## LiScI4 (space group C2/m), Se substituting for I (next to 1 Li and 2 Sc), 1 in 24
DFT-LDA results
remark: doubtful: it includes the strain energy of another functional's geometry
ΔE_sub: 1.76 eV

## Heusler NbRu2Al, vanadium replacing Al, 1 out of 8
PET-OMat-S (machine-learned potential) results
ΔE_sub: 1.66 eV

## Ti2NbSn intermetallic (space group No. 131), Hf replacing Nb, 1 out of 8
r2SCAN meta-GGA results
ΔE_sub: -0.01 eV

## Sc4PtPd2Zn intermetallic (space group No. 166), Ta replacing Sc (14-fold site), 1 out of 16
MACE-MPA-0 (machine-learned potential) results
ΔE_sub: 1.77 eV

## D019 MoIr3, Be replacing Ir, 1 out of 18
vdW-DF3-opt1 results
remark: doubtful: it includes the strain energy of another functional's geometry
ΔE_sub: 0.61 eV

## Sc2SbSe (space group No. 62), Sn replacing Sb, 1 out of 8
GGA-PBEsol results
ΔE_sub: 0.72 eV

## ilmenite NiTiO3 (space group R-3), W substituting for Ti, 1 in 8
r2SCAN meta-GGA results
remark: not the ground state; doubtful
ΔE_sub: 4.47 eV

## Ga7AlN6P2 (space group No. 8), C replacing P (next to 1 Al and 3 Ga), 1 out of 4
HSE06 hybrid DFT results
ΔE_sub: 1.35 eV

## C15 TiCo2, Ag replacing Co, 1 out of 16
GGA-PBEsol results
ΔE_sub: 1.98 eV

## dinickel silicide (space group No. 189), Al replacing Si (11-fold site), 1 out of 9
r2SCAN meta-GGA results
ΔE_sub: 0.27 eV

## tungsten vanadium iridium oxide (WV2IrO8) (space group No. 44), In replacing vanadium (site 2 of 2), 1 out of 6
HSE06 hybrid DFT results
ΔE_sub: 3.79 eV

## titanium niobium aluminum carbide (TiNb5Al2C4) (space group No. 156), Zr replacing Nb (site 2 of 5), 1 out of 20
vdW-DF-cx results
remark: doubtful: it includes the strain energy of another functional's geometry
ΔE_sub: -0.27 eV

## SrPtH4 (space group Immm), Au substituting for Pt, 1 in 6
PET-OMat-S (machine-learned potential) results
ΔE_sub: 1.38 eV

## chromium gallium carbide (Cr3GaC2) (space group No. 194), Mo replacing Cr (6-fold site), 1 out of 24
SevenNet-0 (machine-learned potential) results
ΔE_sub: 0.11 eV

## hafnium lead carbide MAX phase, P replacing C, 1 out of 8
r2SCAN meta-GGA results
remark: doubtful
ΔE_sub: 0.51 eV

## SrIrZnSn intermetallic (space group No. 160), Pb replacing Sn, 1 out of 8
PET-OMAD-S (machine-learned potential) results
ΔE_sub: 0.65 eV

## Ru5Al6 intermetallic (space group No. 12), Ni replacing Al (13-fold site), 1 out of 18
PET-OMat-S (machine-learned potential) results
ΔE_sub: 1.88 eV

## hafnium niobium antimonide (Hf2NbSb) (space group No. 123), Ti replacing Nb, 1 out of 8
HSE06 hybrid DFT results
ΔE_sub: 0.18 eV

## AuOCl (space group R-3), P substituting for O, 1 in 12
GGA-PBEsol results
ΔE_sub: 0.87 eV

## PtAg3 (space group Pm-3m), In substituting for Ag, 1 in 24
GGA-PBEsol results
ΔE_sub: -1.27 eV

## In3Ga3PAs5 (space group No. 6), Sn replacing In (next to 2 As and 2 P), 1 out of 6
r2SCAN+SOC results
remark: doubtful: it includes the strain energy of another functional's geometry
ΔE_sub: 1.35 eV

## Zr3Ta3Al2C4 (space group P3m1), Zn substituting for Al (next to 6 Al, 3 Ta and 3 Zr), 1 in 6
MACE-MPA-0 (machine-learned potential) results
ΔE_sub: 0.67 eV

## ZrTi5C6 (space group P4/mmm), N substituting for C (site 3 of 4), 1 in 24
r2SCAN meta-GGA results
ΔE_sub: -2.62 eV

## 2H-YCuO2 (space group No. 194), Ce replacing Y, 1 out of 8
GGA-PBEsol results
remark: doubtful
ΔE_sub: 1.04 eV